At the BEEF-vdW level, LaYAu₂Ge₂ in Imm2 (remark: doubtful: it includes the strain energy of another functional's geometry) shows a ΔE_mix vs. P63/mmc LaAuGe and P63/mmc YAuGe of 12.93 meV atom⁻¹.